First-principles data

- Pt3Au in No. 47, (110) surface plane, 4.6 Å thin film: EAM (force field) surface energy 1.07 J/m²
- sillimanite (Al2SiO5), iron on the aluminum site (Fe_Al) (6-fold site), 1 in every 8 substituted: mBJ net spin moment of the cell 3 μB, largest spin moment on one atom 2.773 μB
- VAlO3 in No. 11: r2SCAN+D3(BJ)-ATM (remark: not the ground state) net moment 0.40 μB per atom
- HfRhSi in No. 62: DFT (r2SCAN) density of states within about 0.4 eV of the Fermi level 0.579 states/eV per atom
- Mg4CdTe5 in No. 8, neutral magnesium vacancy (V_Mg) (site 3 of 4), cell size N_atoms = 30: PBEsol+D3(BJ) net spin moment of the cell 1.989 μB, largest spin moment on one atom 0.423 μB
- RbAlSbH in No. 160, neutral antimony vacancy (V_Sb), cell size N_atoms = 32: DFT (LDA) (remark: doubtful: the moment doesn't fit the electron count, so bands are partly filled on this k-mesh) net spin moment of the cell 0.559 μB, largest spin moment on one atom 0.031 μB
- Ti4MoWCr6 in No. 139: rev-vdW-DF2 density of states within about 0.4 eV of the Fermi level 1.352 states/eV per atom
- Sr2CoZnO2Se2 in No. 8, neutral selenium vacancy (V_Se) (next to 3 Co), cell size N_atoms = 32: DFT-PBEsol (remark: doubtful) net spin moment of the cell 0.257 μB, largest spin moment on one atom 1.535 μB